We ran r2SCAN meta-GGA on an O atom (bonded to 2 In and 1 Ga; 2.87 Å from the defect) at interstitial H (charge -1; as H on metal; nearest metals Ga at 1.6 Å, Zn at 1.7 Å, Ga at 3.1 Å, Ga at 3.1 Å and Ga at 3.1 Å) in a-InGaZnO4 (low density, 5.53 g/cc) (remark: not checked against measurements; a learned potential made the glass; usually not the lowest form at this charge; without the cell's charged background, about 0.2 eV higher per unit of positive charge; with the core hole its sign may differ) and found that its initial-state O 1s binding-energy shift (relative to its element's mean in the defect-free film) is 0.30 eV and its initial-state O 1s binding-energy shift (relative to the same atom without the defect) is 0.38 eV.